[DFT-r2SCAN] Sr5MgZn4 (P4/mmm): DOS at the Fermi level = 0.70 per eV per atom